When La$_{3}$Pd$_{4}$Au$_{2}$ (space group C2/m) is calculated with r2SCAN, the electrons per atom (filled shells, Au 5d) is 9.6 and the band centre from the Fermi level (filled shells, Au 5d) is -4.76 eV.

When SrSnBr$_{4}$ (space group P2/m) is calculated with r²SCAN+rVV10, the electrons per atom (filled shells, Sn 5s) is 2.0, the band centre from the valence band top (filled shells, Sn 5s) is -4.91 eV, the electrons per atom (filled shells, Sn 5p) is 1.4, the electrons per atom (filled shells, Br 4p) is 5.5 and the band centre from the valence band top (filled shells, Br 4p) is -2.22 eV.

We ran r²SCAN+rVV10 on RbK3Na2Br6 (space group C2/m) and found that its electrons per atom (filled shells, Rb 4p) is 6.0, its band centre from the valence band top (filled shells, Rb 4p) is -8.61 eV, its electrons per atom (filled shells, K 3p) is 6.0, its band centre from the valence band top (filled shells, K 3p) is -11.54 eV, its electrons per atom (filled shells, Br 4p) is 5.8 and its band centre from the valence band top (filled shells, Br 4p) is -0.60 eV.

When Y2GeO5 (space group P21/c) is calculated with r2SCAN, the electrons per atom (filled shells, Y 4d) is 1.1, the band centre from the valence band top (filled shells, Y 4d) is -2.31 eV, the electrons per atom (filled shells, Ge 4s) is 0.5, the band centre from the valence band top (filled shells, Ge 4s) is -6.45 eV, the electrons per atom (filled shells, Ge 4p) is 1.0 and the band centre from the valence band top (filled shells, Ge 4p) is -3.64 eV.

When Sr$_{3}$Pd$_{8}$Pt (space group R-3m) is calculated with r2SCAN, the electrons per atom (filled shells, Pd 4d) is 9.5, the band centre from the Fermi level (filled shells, Pd 4d) is -2.47 eV, the electrons per atom (filled shells, Pt 5d) is 9.2 and the band centre from the Fermi level (filled shells, Pt 5d) is -2.87 eV.

When Ru (space group P63/mmc) is calculated with r2SCAN, the electrons per atom (filled shells, Ru 4d) is 7.1 and the band centre from the Fermi level (filled shells, Ru 4d) is -3.20 eV.

We ran r²SCAN+U on Rb$_{3}$Ni$_{2}$PaO$_{6}$ (space group C2/m) and found that its electrons per atom (filled shells, Pa 5f) is 1.6, its band centre from the valence band top (filled shells, Pa 5f) is -1.65 eV, its electrons per atom (filled shells, O 2p) is 5.0 and its band centre from the valence band top (filled shells, O 2p) is -2.03 eV.

We ran r2SCAN on K3TlF4 (space group Amm2) and found that its electrons per atom (filled shells, K 3p) is 6.0, its band centre from the valence band top (filled shells, K 3p) is -12.50 eV, its electrons per atom (filled shells, Tl 6s) is 1.8, its band centre from the valence band top (filled shells, Tl 6s) is -3.39 eV, its electrons per atom (filled shells, Tl 6p) is 0.5 and its band centre from the valence band top (filled shells, Tl 6p) is -3.37 eV.

We ran r2SCAN on Pd$_{2}$Te$_{2}$Se (space group P2$_{1}$/m) and found that its electrons per atom (filled shells, Se 4p) is 4.4 and its band centre from the Fermi level (filled shells, Se 4p) is -3.53 eV.

When GdScO3 (space group Pnma) is calculated with r2SCAN, the electrons per atom (filled shells, O 2p) is 4.9 and the band centre from the valence band top (filled shells, O 2p) is -1.62 eV.

When Mn$_{4}$(C$_{2}$O$_{4}$)(PO$_{4}$)$_{2}$·2H$_{2}$O (space group P2$_{1}$/c) is calculated with r²SCAN+U+rVV10, the electrons per atom (filled shells, Mn 3d) is 5.2, the band centre from the valence band top (filled shells, Mn 3d) is -2.28 eV, the electrons per atom (filled shells, H 1s) is 0.4, the band centre from the valence band top (filled shells, H 1s) is -8.28 eV, the electrons per atom (filled shells, C 2p) is 1.5 and the band centre from the valence band top (filled shells, C 2p) is -6.82 eV.

We ran r2SCAN on K$_{2}$Ga$_{2}$As$_{2}$O$_{7}$ (space group Imm2) and found that its electrons per atom (filled shells, K 3p) is 6.0, its band centre from the valence band top (filled shells, K 3p) is -12.45 eV, its electrons per atom (filled shells, Ga 4s) is 0.5, its band centre from the valence band top (filled shells, Ga 4s) is -6.24 eV, its electrons per atom (filled shells, Ga 4p) is 0.8 and its band centre from the valence band top (filled shells, Ga 4p) is -3.87 eV.